Computed values

RuCu4 (R-3m) was studied in r2SCAN, where its average volume per atom equals 12.1 A^3/atom.